{"formula": "PtAsTe4", "sg": "No. 12", "xc": "r2SCAN+rVV10", "atomic volume [Å³ per atom]": 26}
{"formula": "AlV3Ta2", "sg": "No. 166", "xc": "DFT (r2SCAN)", "atomic volume [Å³ per atom]": 15}
{"formula": "Zn2Cu8Ti", "sg": "No. 12", "xc": "DFT (r2SCAN)", "atomic volume [Å³ per atom]": 12}
{"formula": "Sc3TmNa4Se8", "sg": "No. 166", "xc": "DFT (r2SCAN)", "atomic volume [Å³ per atom]": 23}